DFT results

* Si-substituted InAs (F-43m, 3.7% Si occupancy on the In site, 6.6×10²⁰ cm⁻³), host at its undoped r2SCAN+rVV10 lattice constants, with regularly spaced neutral dopants: r²SCAN (remark: not checked against measurements) spin–orbit coupling (SOC) contribution to the Fermi level position above the conduction band bottom for rigid-band filling of the pure host to the same electron density -0.002 eV
* SiGe:Tl (F-43m, [Tl] = 1.5×10²¹ cm⁻³, 6.25% of the Si sublattice), ordered alloy, periodically repeated neutral dopants, lattice constants fixed at the undoped r2SCAN values: r²SCAN (remark: not checked against measurements) change in Fermi level penetration into the valence band caused by the spin–orbit interaction (undoped host, rigid-band model, matched hole concentration) 0.056 eV
* GaN:Mg (P63mc, [Mg] = 1.2×10²¹ cm⁻³, 2.78% of Ga sites), periodically doped with neutral impurities, r2SCAN cell parameters from before doping: r²SCAN (remark: not checked against measurements) change in Fermi level penetration into the valence band caused by the spin–orbit interaction (undoped host, rigid-band model, matched hole concentration) 0.002 eV
* ZnO (P63mc) with Lu on 6.25% of the Zn sites (2.6×10²¹ cm⁻³), periodic array of neutral dopants, at the undoped r2SCAN lattice: r²SCAN (remark: not checked against measurements) spin–orbit coupling (SOC) contribution to the Fermi level position above the conduction band bottom for rigid-band filling of the pure host to the same electron density 0.000 eV
* heavily doped Ge (Fd-3m) with B substituting for 1.56% of the host atoms (6.8×10²⁰ cm⁻³), periodic array of neutral dopants, at the undoped r2SCAN lattice, conduction band edge taken at L: r²SCAN (remark: not checked against measurements) change in Fermi level penetration into the valence band caused by the spin–orbit interaction (undoped host, rigid-band model, matched hole concentration) 0.091 eV
* β-phase Ga2O3 (C2/m) at a doping level of 3.2×10²¹ cm⁻³ (W substituting for 8.33% of the Ga atoms), periodic array of neutral dopants, site beside 6 O, at the undoped r2SCAN lattice, site symmetry m: r²SCAN (remark: not checked against measurements; dopant states pin the Fermi level, so the carrier count is an estimate) spin–orbit coupling (SOC) contribution to the Fermi level position above the conduction band bottom for rigid-band filling of the pure host to the same electron density 0.000 eV
* In-substituted SiGe (F-43m, 3.12% In occupancy on the Ge site, 7.3×10²⁰ cm⁻³), ordered alloy, periodically repeated neutral dopants, lattice constants fixed at the undoped r2SCAN values: r²SCAN (remark: not checked against measurements) change in Fermi level penetration into the valence band caused by the spin–orbit interaction (undoped host, rigid-band model, matched hole concentration) 0.055 eV
* SnO2:Mo (P42/mnm, 4.17% of the Sn sublattice, [Mo] = 1.1×10²¹ cm⁻³), periodically doped with neutral impurities, r2SCAN cell parameters from before doping: r²SCAN (remark: not checked against measurements; dopant states pin the Fermi level, so the carrier count is an estimate) spin–orbit coupling (SOC) contribution to the Fermi level position above the conduction band bottom for rigid-band filling of the pure host to the same electron density 0.000 eV
* Al-substituted SiGe (F-43m, 0.926% Al occupancy on the Ge site, 2.2×10²⁰ cm⁻³), ordered alloy, periodically repeated neutral dopants, lattice constants fixed at the undoped r2SCAN values: r²SCAN (remark: not checked against measurements) change in Fermi level penetration into the valence band caused by the spin–orbit interaction (undoped host, rigid-band model, matched hole concentration) 0.051 eV
* Ga-substituted SiGe (F-43m, 1.56% Ga occupancy on the Ge site, 3.7×10²⁰ cm⁻³), ordered alloy, periodically repeated neutral dopants, lattice constants fixed at the undoped r2SCAN values: r²SCAN (remark: not checked against measurements) change in Fermi level penetration into the valence band caused by the spin–orbit interaction (undoped host, rigid-band model, matched hole concentration) 0.053 eV
* SiGe (F-43m) with Al on 1.56% of the Ge sites (3.7×10²⁰ cm⁻³), ordered alloy, periodic array of neutral dopants, at the undoped r2SCAN lattice: r²SCAN (remark: not checked against measurements) change in Fermi level penetration into the valence band caused by the spin–orbit interaction (undoped host, rigid-band model, matched hole concentration) 0.053 eV
* Sb-substituted Si3Ge (P-4m2, 12.5% of the Ge sublattice, dopant concentration 1.5×10²¹ cm⁻³), ordered alloy, periodically repeated neutral dopants, lattice constants fixed at the undoped r2SCAN values: r²SCAN (remark: not checked against measurements) spin–orbit coupling (SOC) contribution to the Fermi level position above the conduction band bottom for rigid-band filling of the pure host to the same electron density 0.000 eV
* ZnO:Al (P6₃mc) with [Al] = 5.9×10²⁰ cm⁻³ (1.39% of Zn sites), periodically doped with neutral impurities, r2SCAN cell parameters from before doping: r²SCAN (remark: not checked against measurements) spin–orbit coupling (SOC) contribution to the Fermi level position above the conduction band bottom for rigid-band filling of the pure host to the same electron density 0.000 eV
* substitutional Si_(1−x)Tl_x (Fd-3m, x = 3.12%, [Tl] = 1.5×10²¹ cm⁻³), periodically doped with neutral impurities, r2SCAN cell parameters from before doping: r²SCAN (remark: not checked against measurements) change in Fermi level penetration into the valence band caused by the spin–orbit interaction (undoped host, rigid-band model, matched hole concentration) 0.015 eV
* ZnO:Ti (P63mc, [Ti] = 1.2×10²¹ cm⁻³, 2.78% of Zn sites), periodically doped with neutral impurities, r2SCAN cell parameters from before doping: r²SCAN (remark: not checked against measurements) spin–orbit coupling (SOC) contribution to the Fermi level position above the conduction band bottom for rigid-band filling of the pure host to the same electron density 0.000 eV
* As-doped 4H-SiC (P6₃mc, 1.0×10²¹ cm⁻³, 2.08% of C sites substituted), periodic array of neutral dopants, site beside 4 Si (hexagonal), at the undoped r2SCAN lattice, site symmetry 3m: r²SCAN (remark: not checked against measurements; another form is close in energy, and other methods may prefer it) spin–orbit coupling (SOC) contribution to the Fermi level position above the conduction band bottom for rigid-band filling of the pure host to the same electron density 0.000 eV
* ZnO:F (P6₃mc) with [F] = 8.8×10²⁰ cm⁻³ (2.08% of O sites), periodically doped with neutral impurities, r2SCAN cell parameters from before doping: r²SCAN (remark: not checked against measurements) spin–orbit coupling (SOC) contribution to the Fermi level position above the conduction band bottom for rigid-band filling of the pure host to the same electron density 0.000 eV
* Si-substituted InAs (F-43m, 1.56% Si occupancy on the In site, 2.8×10²⁰ cm⁻³), host at its undoped r2SCAN+rVV10 lattice constants, with regularly spaced neutral dopants: r²SCAN (remark: not checked against measurements) spin–orbit coupling (SOC) contribution to the Fermi level position above the conduction band bottom for rigid-band filling of the pure host to the same electron density -0.001 eV
* SnO2 (P42/mnm) with Nb on 4.17% of the Sn sites (1.1×10²¹ cm⁻³), periodic array of neutral dopants, at the undoped r2SCAN lattice: r²SCAN (remark: not checked against measurements; dopant states pin the Fermi level, so the carrier count is an estimate) spin–orbit coupling (SOC) contribution to the Fermi level position above the conduction band bottom for rigid-band filling of the pure host to the same electron density -0.001 eV
* β-Ga2O3 (C2/m) with W on 1.67% of the Ga sites (6.3×10²⁰ cm⁻³), periodic array of neutral dopants, site beside 6 O, at the undoped r2SCAN lattice, site symmetry m: r²SCAN (remark: not checked against measurements; dopant states pin the Fermi level, so the carrier count is an estimate) spin–orbit coupling (SOC) contribution to the Fermi level position above the conduction band bottom for rigid-band filling of the pure host to the same electron density 0.000 eV
* β-phase Ga2O3 (C2/m) at a doping level of 1.6×10²¹ cm⁻³ (W substituting for 4.17% of the Ga atoms), periodic array of neutral dopants, site beside 6 O, at the undoped r2SCAN lattice, site symmetry m: r²SCAN (remark: not checked against measurements; dopant states pin the Fermi level, so the carrier count is an estimate) spin–orbit coupling (SOC) contribution to the Fermi level position above the conduction band bottom for rigid-band filling of the pure host to the same electron density 0.000 eV
* Al-substituted SiGe (F-43m, 3.7% Al occupancy on the Ge site, 8.7×10²⁰ cm⁻³), ordered alloy, periodically repeated neutral dopants, lattice constants fixed at the undoped r2SCAN values: r²SCAN (remark: not checked against measurements) change in Fermi level penetration into the valence band caused by the spin–orbit interaction (undoped host, rigid-band model, matched hole concentration) 0.055 eV
* 3C polytype of SiC (F-43m) with aluminum substituting for 3.12% of the silicon at a dopant density of 1.5×10²¹ cm⁻³, periodically doped with neutral impurities, r2SCAN cell parameters from before doping: r²SCAN (remark: not checked against measurements) change in Fermi level penetration into the valence band caused by the spin–orbit interaction (undoped host, rigid-band model, matched hole concentration) 0.005 eV
* heavily doped Si (Fd-3m) with B substituting for 1.85% of the host atoms (9.2×10²⁰ cm⁻³), periodically doped with neutral impurities, r2SCAN cell parameters from before doping: r²SCAN (remark: not checked against measurements) change in Fermi level penetration into the valence band caused by the spin–orbit interaction (undoped host, rigid-band model, matched hole concentration) 0.015 eV
* substitutional Si_(1−x)Te_x (Fd-3m, x = 3.12%, [Te] = 1.5×10²¹ cm⁻³), periodically doped with neutral impurities, r2SCAN cell parameters from before doping: r²SCAN (remark: not checked against measurements) spin–orbit coupling (SOC) contribution to the Fermi level position above the conduction band bottom for rigid-band filling of the pure host to the same electron density 0.000 eV
* ZnO:Zr (P63mc, [Zr] = 1.2×10²¹ cm⁻³, 2.78% of Zn sites), periodically doped with neutral impurities, r2SCAN cell parameters from before doping: r²SCAN (remark: not checked against measurements) spin–orbit coupling (SOC) contribution to the Fermi level position above the conduction band bottom for rigid-band filling of the pure host to the same electron density 0.000 eV
* B-doped 4H-SiC (P6₃mc, 3.0×10²¹ cm⁻³, 6.25% of Si sites substituted), periodic array of neutral dopants, site beside 4 C (hexagonal), at the undoped r2SCAN lattice, site symmetry 3m: r²SCAN (remark: not checked against measurements; another form is close in energy, and other methods may prefer it) change in Fermi level penetration into the valence band caused by the spin–orbit interaction (undoped host, rigid-band model, matched hole concentration) 0.004 eV
* SnO2:As (P42/mnm, 4.17% of the Sn sublattice, [As] = 1.1×10²¹ cm⁻³), periodically doped with neutral impurities, r2SCAN cell parameters from before doping: r²SCAN (remark: not checked against measurements) spin–orbit coupling (SOC) contribution to the Fermi level position above the conduction band bottom for rigid-band filling of the pure host to the same electron density -0.001 eV
* ZnO:Si (P6₃mc) with [Si] = 5.9×10²⁰ cm⁻³ (1.39% of Zn sites), periodically doped with neutral impurities, r2SCAN cell parameters from before doping: r²SCAN (remark: not checked against measurements) spin–orbit coupling (SOC) contribution to the Fermi level position above the conduction band bottom for rigid-band filling of the pure host to the same electron density 0.001 eV
* Si-substituted InAs (F-43m, 3.7% Si occupancy on the As site, 6.6×10²⁰ cm⁻³), host at its undoped r2SCAN+rVV10 lattice constants, with regularly spaced neutral dopants: r²SCAN (remark: not checked against measurements) change in Fermi level penetration into the valence band caused by the spin–orbit interaction (undoped host, rigid-band model, matched hole concentration) 0.097 eV
* InAs (F-43m) with S on 1.56% of the As sites (2.8×10²⁰ cm⁻³), periodic array of neutral dopants, at the undoped r2SCAN+rVV10 lattice: r²SCAN (remark: not checked against measurements) spin–orbit coupling (SOC) contribution to the Fermi level position above the conduction band bottom for rigid-band filling of the pure host to the same electron density -0.001 eV
* ZnO:Mo (P63mc, [Mo] = 1.2×10²¹ cm⁻³, 2.78% of Zn sites), neutral dopants in a periodic supercell, lattice constants fixed at the undoped r2SCAN values, 3m site symmetry: r²SCAN (remark: not checked against measurements) spin–orbit coupling (SOC) contribution to the Fermi level position above the conduction band bottom for rigid-band filling of the pure host to the same electron density 0.000 eV